Calculated properties

## BiLiNa$_{3}$Cs$_{2}$As in No. 6
r²SCAN+D3(BJ) results
remark: doubtful
orientationally averaged effective hole mass (harmonic average): 0.354 m_0

## Ag$_{2}$GeTe$_{3}$ in No. 36
DFT-r2SCAN results
remark: doubtful: the gap is so narrow that the bands may be inverted
orientationally averaged effective hole mass (harmonic average): 0.271 m_0

## Na2CaSiSe4 in I-42m
DFT-r2SCAN results
orientationally averaged effective hole mass (harmonic average): 0.742 m_0

## GeBi$_{4}$STe$_{6}$ in No. 164
optPBE-vdW results
orientationally averaged effective hole mass (harmonic average): 0.205 m_0

## GaB$_{3}$N$_{3}$P in No. 160
DFT-r2SCAN results
orientationally averaged effective hole mass (harmonic average): 0.348 m_0

## MgKRbGeO$_{4}$ in No. 82
optPBE-vdW results
orientationally averaged effective hole mass (harmonic average): 2.900 m_0
Voigt–Reuss–Hill shear modulus: 21.97 GPa
Young's modulus (Voigt–Reuss–Hill average): 58.41 GPa
elastic stiffness c11: 119.0 GPa
elastic stiffness c12: 26.74 GPa
elastic stiffness c13: 47.73 GPa

## In$_{3}$Hg$_{2}$CdSb$_{3}$O$_{3}$ in No. 8
DFT-r2SCAN results
remark: doubtful
orientationally averaged effective hole mass (harmonic average): 0.311 m_0

## GaInS$_{2}$ in No. 156
DFT-r2SCAN results
orientationally averaged effective hole mass (harmonic average): 0.407 m_0

## Mg$_{2}$LiNaI$_{6}$ in No. 8
DFT-PBEsol results
orientationally averaged effective hole mass (harmonic average): 2.083 m_0
Voigt–Reuss–Hill shear modulus: 5.25 GPa
Young's modulus (Voigt–Reuss–Hill average): 13.97 GPa
Poisson's ratio (Voigt–Reuss–Hill average): 0.330
longitudinal acoustic velocity (polycrystalline average): 2.320 km/s

## CaSrI$_{3}$Br in No. 12
DFT (LDA) results
orientationally averaged effective hole mass (harmonic average): 0.641 m_0

## InYSe$_{3}$ in No. 11
DFT-r2SCAN results
orientationally averaged effective hole mass (harmonic average): 0.524 m_0
Voigt–Reuss–Hill shear modulus: 10.84 GPa
Young's modulus (Voigt–Reuss–Hill average): 28.48 GPa
Poisson's ratio (Voigt–Reuss–Hill average): 0.313
longitudinal acoustic velocity (polycrystalline average): 2.909 km/s

## NaGeCl$_{3}$ in No. 161
DFT (LDA) results
orientationally averaged effective hole mass (harmonic average): 1.478 m_0

## Li$_{4}$Br$_{2}$IClF$_{4}$ in No. 38
DFT-HSE06 results
remark: doubtful
orientationally averaged effective hole mass (harmonic average): 1.024 m_0

## AuAlSe2 in I-42d
r²SCAN+D3(BJ)-ATM results
orientationally averaged effective hole mass (harmonic average): 0.282 m_0

## AgSc$_{5}$S$_{8}$ in No. 216
optB86b-vdW results
orientationally averaged effective hole mass (harmonic average): 0.856 m_0

## Ga$_{2}$In$_{2}$ScN$_{5}$ in No. 44
DFT (LDA) results
orientationally averaged effective hole mass (harmonic average): 0.634 m_0

## sodium bismuth titanate in No. 25
DFT-r2SCAN results
orientationally averaged effective hole mass (harmonic average): 1.563 m_0

## thallium hexafluoroantimonate in No. 12
rMGGAC results
remark: doubtful
orientationally averaged effective hole mass (harmonic average): 2.330 m_0

## Pb2Sn2SeTe3 in R-3m
DFT-r2SCAN results
remark: doubtful
orientationally averaged effective hole mass (harmonic average): 0.076 m_0

## Sr$_{5}$Sb$_{2}$OTe in No. 123
DFT-PBEsol results
orientationally averaged effective hole mass (harmonic average): 0.213 m_0
Voigt–Reuss–Hill shear modulus: 25.47 GPa
Young's modulus (Voigt–Reuss–Hill average): 63.36 GPa
elastic stiffness c11: 85.34 GPa
elastic stiffness c12: 21.65 GPa

## In$_{4}$MgCaO$_{8}$ in No. 6
r²SCAN+D4 results
remark: doubtful
orientationally averaged effective hole mass (harmonic average): 2.529 m_0

## CdK$_{3}$H$_{5}$ in No. 140
DFT-PBEsol results
orientationally averaged effective hole mass (harmonic average): 2.046 m_0
Voigt–Reuss–Hill shear modulus: 12.02 GPa
Young's modulus (Voigt–Reuss–Hill average): 29.17 GPa
elastic stiffness c11: 27.58 GPa
elastic stiffness c12: 8.11 GPa

## LiCsGeF$_{6}$ in No. 149
DFT (LDA) results
remark: doubtful
orientationally averaged effective hole mass (harmonic average): 3.445 m_0

## SrMg5P4 in P-3m1
SG4 results
orientationally averaged effective hole mass (harmonic average): 0.297 m_0
Voigt–Reuss–Hill shear modulus: 35.56 GPa
Young's modulus (Voigt–Reuss–Hill average): 89.50 GPa
elastic stiffness c11: 112.4 GPa
elastic stiffness c12: 49.92 GPa

## YMgNO in No. 123
r²SCAN+rVV10 results
remark: doubtful
orientationally averaged effective hole mass (harmonic average): 0.360 m_0

## SrBaB$_{2}$Se$_{5}$ in No. 1
SG4 results
orientationally averaged effective hole mass (harmonic average): 0.821 m_0

## Al$_{6}$GaAs$_{7}$ in No. 160
vdW-DF3-opt2 results
orientationally averaged effective hole mass (harmonic average): 0.232 m_0

## AuAg$_{2}$LiNa$_{2}$C$_{6}$ in No. 5
BLYP results
orientationally averaged effective hole mass (harmonic average): 1.442 m_0
Na$_{2}$LiAg$_{3}$C$_{6}$–Na$_{2}$LiAu$_{3}$C$_{6}$ mixing energy (R32 endmembers as reference): -1.493 meV per atom

## InVO$_{3}$ in No. 148
DFT-HSE06 results
orientationally averaged effective hole mass (harmonic average): 3.030 m_0
highest spin magnetic moment among all atomic sites: 1.666 μB

## In2SeS in R3m
r²SCAN+rVV10 results
orientationally averaged effective hole mass (harmonic average): 0.291 m_0

## HgSr$_{2}$O$_{3}$ in No. 166
DFT-PBEsol results
orientationally averaged effective hole mass (harmonic average): 1.178 m_0
Voigt–Reuss–Hill shear modulus: 17.54 GPa
Young's modulus (Voigt–Reuss–Hill average): 48.76 GPa
elastic stiffness c11: 102.1 GPa
elastic stiffness c12: 44.44 GPa

## Zn$_{3}$CdMgSe$_{5}$ in No. 44
DFT-r2SCAN results
orientationally averaged effective hole mass (harmonic average): 0.385 m_0